Computed values

| Formula | Space group | Functional | Remark | Result |
|---|---|---|---|---|
| Co2Fe5Ni2Pd | #123 | EAM (force field) | doubtful: it relaxed to a cell whose proportions differ from the given one's by over 8% | G_Hill 53.14 GPa; Young's modulus (Voigt–Reuss–Hill average) 143.3 GPa; elastic constant C11 190.2 GPa; elastic constant C12 151.2 GPa; elastic constant C13 145.9 GPa; elastic constant C33 163.7 GPa |
| CdHgZn2Te4 | P3m1 | PET-OMAD-S (machine-learned potential) | - | G_Hill 16.30 GPa; Young's modulus (Voigt–Reuss–Hill average) 43.51 GPa; elastic constant C11 64.06 GPa; elastic constant C12 34.64 GPa; elastic constant C13 28.91 GPa; elastic constant C33 82.66 GPa |
| Cu4WO4 | I4/mmm | MACE-MPA-0 (machine-learned potential) | - | G_Hill 44.66 GPa; Young's modulus (Voigt–Reuss–Hill average) 119.5 GPa; elastic constant C11 140.1 GPa; elastic constant C12 88.15 GPa; elastic constant C13 117.3 GPa; elastic constant C33 264.4 GPa |
| Al2NP | P3m1 | PET-OMAD-S (machine-learned potential) | - | G_Hill 45.37 GPa; Young's modulus (Voigt–Reuss–Hill average) 119.6 GPa; elastic constant C11 162.0 GPa; elastic constant C12 74.81 GPa; elastic constant C13 65.95 GPa; elastic constant C33 264.6 GPa |
| ordered Cd0.5Hg0.5Se | #31 | r²SCAN | - | G_Hill 14.26 GPa; Young's modulus (Voigt–Reuss–Hill average) 39.12 GPa; Poisson's ratio ν_H in the Hill approximation 0.372; longitudinal wave speed c_L in a polycrystal 3.236 km/s; speed of sound (shear waves, polycrystal) 1.462 km/s; Θ_D (elastic) 159.2 K |
| NVW | #8 | PET-MAD-S 1.6 (machine-learned potential) | - | G_Hill 98.92 GPa; Young's modulus (Voigt–Reuss–Hill average) 266.2 GPa; Poisson's ratio ν_H in the Hill approximation 0.346; longitudinal wave speed c_L in a polycrystal 5.845 km/s; speed of sound (shear waves, polycrystal) 2.839 km/s; Θ_D (elastic) 424.2 K |
| As2GaIn2P | #44 | GGA-PBE | - | G_Hill 31.16 GPa; Young's modulus (Voigt–Reuss–Hill average) 78.71 GPa |
| Ga4Ni3 | #12 | PET-OMat-S (machine-learned potential) | - | G_Hill 31.54 GPa; Young's modulus (Voigt–Reuss–Hill average) 85.61 GPa |
| TiZn2 | #227 | MACE-MPA-0 (machine-learned potential) | - | G_Hill 62.15 GPa; Young's modulus (Voigt–Reuss–Hill average) 159.2 GPa; elastic constant C11 204.9 GPa; elastic constant C12 78.83 GPa; elastic constant C44 61.57 GPa; Poisson's ratio ν_H in the Hill approximation 0.281 |
| HfS2 | #227 | PET-MAD-S 1.6 (machine-learned potential) | - | G_Hill 30.71 GPa; Young's modulus (Voigt–Reuss–Hill average) 75.77 GPa; elastic constant C11 76.94 GPa; elastic constant C12 32.68 GPa; elastic constant C44 38.24 GPa; Poisson's ratio ν_H in the Hill approximation 0.234 |
| H3ILi4O3 | #11 | PW91 | - | G_Hill 8.58 GPa; Young's modulus (Voigt–Reuss–Hill average) 22.48 GPa; Poisson's ratio ν_H in the Hill approximation 0.310; longitudinal wave speed c_L in a polycrystal 3.738 km/s; speed of sound (shear waves, polycrystal) 1.960 km/s |
| Al3O6Y | #12 | MACE-MPA-0 (machine-learned potential) | - | G_Hill 75.98 GPa; Young's modulus (Voigt–Reuss–Hill average) 192.6 GPa; Poisson's ratio ν_H in the Hill approximation 0.267; longitudinal wave speed c_L in a polycrystal 7.946 km/s; speed of sound (shear waves, polycrystal) 4.479 km/s; Θ_D (elastic) 654.3 K |
| BaO6SrZr2 | #225 | MACE-MPA-0 (machine-learned potential) | - | G_Hill 86.70 GPa; Young's modulus (Voigt–Reuss–Hill average) 218.8 GPa; elastic constant C11 299.8 GPa; elastic constant C12 79.80 GPa; elastic constant C44 73.89 GPa; Poisson's ratio ν_H in the Hill approximation 0.262 |
| LaO4Sb | #36 | SevenNet-0 (machine-learned potential) | - | G_Hill 60.50 GPa; Young's modulus (Voigt–Reuss–Hill average) 156.2 GPa; Poisson's ratio ν_H in the Hill approximation 0.291; longitudinal wave speed c_L in a polycrystal 5.670 km/s; speed of sound (shear waves, polycrystal) 3.077 km/s; Θ_D (elastic) 423.5 K |
| ZrNb4AlN6 | P3m1 | PET-OMat-S (machine-learned potential) | - | G_Hill 112.7 GPa; Young's modulus (Voigt–Reuss–Hill average) 295.9 GPa; elastic constant C11 381.1 GPa; elastic constant C12 171.8 GPa; elastic constant C13 219.1 GPa; elastic constant C33 397.0 GPa |
| CN2Ta2V | #156 | SevenNet-l3i5 (machine-learned potential) | - | G_Hill 137.3 GPa; Young's modulus (Voigt–Reuss–Hill average) 358.8 GPa; elastic constant C11 474.9 GPa; elastic constant C12 233.0 GPa; elastic constant C13 157.4 GPa; elastic constant C33 761.3 GPa |